When non-crystalline Si24.6K11.5B3.6O60.3 is calculated with r2SCAN+rVV10 (remark: a learned potential made the glass), the mean bond length is 2.104 Å and the formation energy is -2.81 eV/atom.